{"compound": "acid dissociation equilibrium [Ru(NH2OH)(H2O)5]³⁺ ⇌ [Ru(NH2OH)(OH)(H2O)4]²⁺ + H⁺ in water", "system": "ligand, in any protonation state: hydroxylamine", "method": "LC-ωPBE-D3(BJ)/SMD//B3LYP-D4 with no outer waters and a literature proton hydration energy", "remark": "the same calculation in ωB97M-V/SMD missed its lab check; the method's mean absolute error on like measurements is 4.1 log units", "−log₁₀ Ka (T = 25 °C)": -3.1}
{"compound": "Σ11 (113)[1-10] symmetric tilt grain boundary in fluorite CoSi2", "method": "LAK + Landauer transport", "remark": "the same calculation in r2SCAN missed its lab check on pure metals' clean boundaries", "specific resistance [fΩ m²]": 2.05, "average reflection probability R [%]": 62.0, "areal Landauer conductance [×10¹⁵ S/m²]": 0.3027}
{"compound": "gas-phase DEA channel Mo(O2CH)3 + e⁻ → Mo(O2CH)2 + O2CH⁻", "method": "PBE0-D3(BJ)//ωB97X-D3(BJ)", "remark": "not checked against measurements", "minimum energy thermochemically required for the reaction at 0 K [eV]": 0.61}
{"compound": "CO adsorbed on fluorinated monoclinic HfO2(001) with 7.6 bridging F per nm²", "system": "undissociated, 0.95 molecules/nm²", "method": "r2SCAN+rVV10", "remark": "one of several forms of this termination; the surface is metastable, as it has a lower form", "adsorbate charge state from Bader charge analysis (net charge, electron gain negative) [e]": 0.04, "adsorbate-induced shift of the vacuum level [eV]": -0.32}
{"compound": "fivefold-coordinated site on the α-AlF3 (01-12) surface", "system": "reaction Al* + F* + Hhfac(g) → Al(hfac)* + HF(g) at a top Al atom (originally bonded to 5 F), periodic surface cell, 1.92 nm² in area", "method": "r2SCAN+rVV10", "remark": "not checked against measurements", "ΔE_rxn for the ligand-uptake step [eV]": -1.25}
{"compound": "displacement of one H2O from [Sr(H2O)9]²⁺(aq) by C2H3O2⁻(aq) to form [Sr(C2H3O2)(H2O)8]⁺(aq)", "system": "ligand, in any protonation state: acetate", "method": "r2SCAN-D4/SMD//B3LYP-D4 with no outer waters", "remark": "the same calculation in ωB97M-V/SMD missed its lab check; the method's mean absolute error on like measurements is 8.8 log units", "common logarithm of the equilibrium binding constant at 25 °C": 3.3}
{"compound": "trigonal Cu-Al compound Cu2Al3", "space_group": "P-3m1", "system": "Al excess of 0.2 at.%", "method": "PBEsol + dilute-defect thermodynamics", "remark": "the same calculation in r2SCAN missed its lab check on diffusion in compounds; a lower path may exist", "effective diffusion activation energy, Cu vacancy mechanism, c direction, 300 °C, including vacancy formation and migration [eV]": 2.01, "Arrhenius activation energy of Dc for the Al antisite-vacancy pair at 300 °C, including defect formation and migration [eV]": 2.92, "Arrhenius activation energy of Dc for the Cu antisite-vacancy pair at 300 °C, including defect formation and migration [eV]": 1.53, "effective activation energy for divacancy-mediated diffusion along the c axis at 300 °C (formation + migration) [eV]": 1.38, "effective activation energy of Cu interstitial diffusion along the c axis at 300 °C (formation + migration) [eV]": 2.06}
{"compound": "SiOCH model surface of methylated a-SiO2 (2.8 Si-CH3/nm², 1.4 OH/nm²)", "system": "reaction O-H* + Ru(PhEt)(Et-chd) → O-Ru(PhEt)(Et-chd·H)* (Ru(PhEt)(Et-chd) = (1-ethyl-1,4-cyclohexadiene)(ethylbenzene)ruthenium) at a full inhibitor layer of acetic acid (bound by AcOH + OH* → C2H3O2* + H2O; 0.7 per nm²), 1.45 nm² of surface per supercell", "method": "HSE06-D3(BJ)//r2SCAN+rVV10", "remark": "not checked against measurements; crowded by its periodic images; one patch of a glass that a learned potential made; the slab may have a lower form", "energy barrier with respect to the adsorbed state [eV]": 2.05}
{"compound": "an isolated pair of neutral C and Zn atoms", "system": "lowest electronic state found, relative to the separate atoms", "method": "scalar-relativistic PBE0", "remark": "not checked against measurements", "interaction energy ΔE_int at 0.4 Å [eV]": 734.3, "interaction energy ΔE_int at 0.45 Å [eV]": 528.1, "interaction energy ΔE_int at 0.5 Å [eV]": 377.1, "interaction energy ΔE_int at 0.6 Å [eV]": 200.5, "interaction energy ΔE_int at 0.7 Å [eV]": 114.2, "interaction energy ΔE_int at 0.8 Å [eV]": 68.93}
{"compound": "monoclinic HfZrO4 (hafnium zirconium oxide)", "space_group": "Pc", "system": "hydrogen interstitial, total magnetic moment 0 μB for q = +1 and 1 μB for q = 0", "method": "DD-r2SCAN + one-dimensional multiphonon theory with HSE06 coupling", "remark": "one charge is never the lowest (negative U); from an extrapolated curve; near or past the s-wave limit, so it only shows fast capture; such values missed their lab check badly, and real capture can be far faster", "direct multiphonon electron capture cross-section at 300 K, charge state +1 [cm²]": 1.5e-13}
{"compound": "gaseous In(MeCp)Me⁺", "system": "cation of: methyl(methylcyclopentadienyl)indium", "method": "ωB97M-V//ωB97X-D3(BJ)", "ground-state 2S + 1 value": 1}
{"compound": "WO2Cl2 + BH3 → WH(O)2Cl + BH2Cl (gas-phase ligand exchange)", "method": "collision-limit rate theory on PBE0-D3(BJ)//ωB97X-D3(BJ)", "remark": "not checked against measurements; no saddle was found, and the real rate may be far lower", "log10 k∞ at 100 °C (upper limit, k∞ in cm³ molecule⁻¹ s⁻¹)": -12.1, "log10 k∞ at 200 °C (upper limit, k∞ in cm³ molecule⁻¹ s⁻¹)": -11.3, "log10 k∞ at 300 °C (upper limit, k∞ in cm³ molecule⁻¹ s⁻¹)": -10.7, "log10 k∞ at 400 °C (upper limit, k∞ in cm³ molecule⁻¹ s⁻¹)": -10.3}